EuCdB5O10 [P21/c]
functional: r2SCAN
conduction-band density-of-states effective mass: 11 mₑ
effective DOS Nc (T = 300 K): 9.6e+20 per cm³
splitting between the lowest CB and the next like-spin CB: 0.00 eV
energy of the opposite-spin conduction band minimum above the CBM: 3.97 eV
effective mass (holes): 16 mₑ
effective hole mass for density of states calculations: 12 mₑ

MgGe(PO4)2 [C2/m]
functional: r2SCAN
conduction-band density-of-states effective mass: 0.60 mₑ
effective DOS Nc (T = 300 K): 1.2e+19 per cm³
energy separation between the two lowest conduction bands: 3.40 eV
effective mass (holes): 2.2 mₑ
effective hole mass for density of states calculations: 3.7 mₑ
effective density of states in the valence band at room temperature: 1.8e+20 per cm³